Computed values

Formula  Space group  System  Theory  Result
CoOs3  P-6m2  -  r2SCAN  modulus of rigidity 204 GPa; Young's modulus 513 GPa
CaCo$_{2}$Si$_{2}$  I4/mmm  -  r2SCAN, at 300 K with vibrations  vibrationally corrected r²SCAN volume at 300 K 14.94 Å^3/atom
Ti$_{7}$Ni$_{3}$  P4/mmm  (1 0 5)-oriented surface, treated as non-magnetic  r2SCAN  vacuum work function 4.23 eV
Sr$_{6}$Y$_{2}$Al$_{4}$O$_{15}$  P2/c  -  G0W0 with spin-orbit coupling  computed energy gap 6.77 eV
Nb2Cr2C3  C2/m  -  r2SCAN  theoretical density 6.95 g/cc; energy above the convex hull of competing phases -6 meV per atom; cohesive energy of the solid 6.47 eV/atom; density of states at the Fermi level 0.30 per eV per atom
t-hafnium dioxide  -  (1 0 2)-oriented surface  r2SCAN+rVV10  surface energy σ 1.78 J/m²
perovskite YTiO$_{3}$  Pnma  -  r2SCAN  formation enthalpy -3.53 eV/atom
AgZn2GaS4  Pmn21  (120) surface  r2SCAN  surface energy σ 0.42 J/m²
BaSiO3  Pnma  -  HSE06  computed lowest direct bandgap 5.93 eV
LaNb$_{7}$O$_{12}$  P2$_{1}$/c  -  r2SCAN  modulus of rigidity 96 GPa; Young's modulus 244 GPa
HfP2S6  Fdd2  -  r2SCAN  bulk modulus B$_{0}$ 13 GPa
ScCrF6  Fm-3m  -  PET-OMat corrected by r2SCAN, by heating in classical dynamics  transition temperature T$_{tr}$ for the first symmetry change of the mean structure (MD, DFT-corrected interatomic potential) 150 K